DFT results

We ran r²SCAN + spin-orbit coupling on Cd2Sn2SbAs3 (C2) (remark: The undoped crystal's own electrons and holes change the coefficient by 10 μV/K or more up to 10¹⁹ per cm³ at 300 K, up to 10¹⁹ at 600 K and up to 10²⁰ at 900 K, and the second set's often at heavier doping and lower temperature too. Those values, of which some even have their sign reversed, hang on the gap, and on giving electrons and holes the same relaxation time. r2SCAN usually makes a gap too narrow. HSE06 gives these bands a gap of 0.11 eV) and found that its σ/τ (no doping, third principal direction, T = 300 K) is 0.32 ×10¹⁸ per Ω m s, its σ/τ (no doping, third principal direction, T = 600 K) is 1.0 ×10¹⁸ per Ω m s and its σ/τ (no doping, third principal direction, T = 900 K) is 1.9 ×10¹⁸ per Ω m s.
We ran HSE06 + spin-orbit coupling on Cu2GaAlTe4 (I-4) and found that its σ_aa/τ at zero doping and T = 900 K is 0.0011 ×10¹⁸ per Ω m s and its conductivity-to-relaxation-time ratio (undoped, c direction, 900 K) is 0.0010 ×10¹⁸ per Ω m s.
When Sr2GaGeP (P21/m) is calculated with HSE06 + spin-orbit coupling, the undoped electrical conductivity over relaxation time at 300 K is 0.0018 ×10¹⁸ per Ω m s, the undoped electrical conductivity over relaxation time at 600 K is 0.21 ×10¹⁸ per Ω m s and the undoped electrical conductivity over relaxation time at 900 K is 1.2 ×10¹⁸ per Ω m s.
When BaHgSn (P63/mmc) is calculated with r²SCAN + spin-orbit coupling (remark: The undoped crystal's own electrons and holes change the coefficient by 10 μV/K or more up to 10²⁰ per cm³ at 300 K, up to 10²⁰ at 600 K and up to 10²⁰ at 900 K, and the second set's often at heavier doping and lower temperature too. Those values, of which some even have their sign reversed, hang on the overlap, and on giving electrons and holes the same relaxation time. r2SCAN can close a real gap. HSE06 gives these bands no gap), the undoped electrical conductivity over relaxation time at 300 K is 19 ×10¹⁸ per Ω m s, the undoped electrical conductivity over relaxation time at 600 K is 21 ×10¹⁸ per Ω m s and the undoped electrical conductivity over relaxation time at 900 K is 25 ×10¹⁸ per Ω m s.
We ran r²SCAN + spin-orbit coupling on HfTi2Ni2Pd2As4 (Pm) (remark: The undoped crystal's own electrons and holes change the coefficient by 10 μV/K or more up to 10²⁰ per cm³ at 300 K, up to 10²¹ at 600 K and up to 10²¹ at 900 K, and the second set's often at heavier doping and lower temperature too. Those values, of which some even have their sign reversed, hang on the overlap, and on giving electrons and holes the same relaxation time. r2SCAN can close a real gap. HSE06 gives these bands no gap) and found that its undoped electrical conductivity over relaxation time at 300 K is 11 ×10¹⁸ per Ω m s, its undoped electrical conductivity over relaxation time at 600 K is 17 ×10¹⁸ per Ω m s and its undoped electrical conductivity over relaxation time at 900 K is 21 ×10¹⁸ per Ω m s.
We ran r²SCAN + spin-orbit coupling on CuGeIrS4 (Imma) (remark: The undoped crystal's own electrons and holes change the coefficient by 10 μV/K or more up to 10¹⁹ per cm³ at 900 K, and the second set's often at heavier doping and lower temperature too. Those values, of which some even have their sign reversed, hang on the gap, and on giving electrons and holes the same relaxation time. r2SCAN usually makes a gap too narrow. HSE06 gives these bands a gap of 1.37 eV) and found that its undoped electrical conductivity over relaxation time at 600 K is 0.0032 ×10¹⁸ per Ω m s and its undoped electrical conductivity over relaxation time at 900 K is 0.077 ×10¹⁸ per Ω m s.
We ran r²SCAN + spin-orbit coupling on Ba2HfSe2S2 (I4/mmm) (remark: The undoped crystal's own electrons and holes change the coefficient by 10 μV/K or more up to 10¹⁹ per cm³ at 900 K, and the second set's often at heavier doping and lower temperature too. Those values hang on the gap, and on giving electrons and holes the same relaxation time. r2SCAN usually makes a gap too narrow. HSE06 gives these bands a gap of 1.27 eV) and found that its undoped electrical conductivity over relaxation time at 600 K is 0.0019 ×10¹⁸ per Ω m s and its undoped electrical conductivity over relaxation time at 900 K is 0.061 ×10¹⁸ per Ω m s.
When PbSnTe2 (R-3m) is calculated with HSE06 + spin-orbit coupling, the σ_aa/τ at zero doping and T = 300 K is 0.28 ×10¹⁸ per Ω m s, the σ_aa/τ at zero doping and T = 600 K is 1.6 ×10¹⁸ per Ω m s, the σ_aa/τ at zero doping and T = 900 K is 4.6 ×10¹⁸ per Ω m s, the conductivity-to-relaxation-time ratio (undoped, c direction, 300 K) is 0.35 ×10¹⁸ per Ω m s, the conductivity-to-relaxation-time ratio (undoped, c direction, 600 K) is 1.8 ×10¹⁸ per Ω m s and the conductivity-to-relaxation-time ratio (undoped, c direction, 900 K) is 5.0 ×10¹⁸ per Ω m s.